DFT results

formula & system & theory & remark & result \\
\hline
Si & substitutional arsenic neighboring substitutional sulfur, charge +1, atom: As with 3 Si at 2.37 Å, part of the defect & r2SCAN ΔSCF & such values missed their lab check; one k-point can split like atoms by about 0.3 eV & As 3d core-level shift with respect to As_Si in the +1 charge state -1.16 eV; initial-state term of ΔE$_{B}$(As 3d) (reference: As on the Si site, defect charge +1) -1.21 eV; final-state contribution to the As 3d core-level shift relative to As on the Si site in charge state +1 0.05 eV \\
low quartz (SiO$_{2}$) & substitutional arsenic on the silicon site neighboring substitutional sulfur on the oxygen site, charge +1, atom: As with 3 O at 1.69 to 1.70 Å and 1 S at 2.10 Å, part of the defect & HSE06 ΔSCF on r2SCAN geometries & such values missed their lab check & As 3d core-level shift with respect to As_Si in the +1 charge state -0.71 eV \\
Al$_{2}$O$_{3}$/As-terminated In$_{0.5}$Ga$_{0.5}$As(001) & As atom (bonded to 2 Al at 2.47 to 2.51 Å, 1 In at 2.66 Å and 1 Ga at 2.70 Å; 0.6 Å into the In0.5Ga0.5As from the interface) in a stack & HSE06 ΔSCF & atoms' shifts narrowly missed their lab check; one small model of the interface; the alloy is an ordered stand-in & ΔE$_{B}$(As 3d) referenced to the average line position inside the In$_{0.5}$Ga$_{0.5}$As 0.57 eV \\
HfO$_{2}$/Ga-terminated GaAs(001) & As atom (bonded to 4 Ga at 2.38 to 2.44 Å; 2.2 Å into the GaAs from the interface) in a stack & r2SCAN ΔSCF on HSE06 geometries & atoms' shifts narrowly missed their lab check; one small model of the interface & ΔE$_{B}$(As 3d) referenced to the average line position inside the GaAs -0.22 eV \\